1. low-density amorphous InGaZnO4 (4.75 g/cm³), O atom (bonded to 1 In and 2 Ga; 3.76 Å from the defect) at an O vacancy (charge +2; the missing O was bonded to 1 In, 1 Ga and 1 Zn; nearest metals Zn at 2.0 Å, In at 2.3 Å, Ga at 2.9 Å, Zn at 3.2 Å and Ga at 3.3 Å): r2SCAN (remark: not checked against measurements; a learned potential made the glass; without the cell's charged background, about 0.2 eV higher per unit of positive charge; with the core hole its sign may differ) initial-state O 1s core-level binding energy shift relative to the O average in the defect-free film 0.21 eV, initial-state O 1s core-level shift (CLS) from the same atom's binding energy in the pristine structure 0.41 eV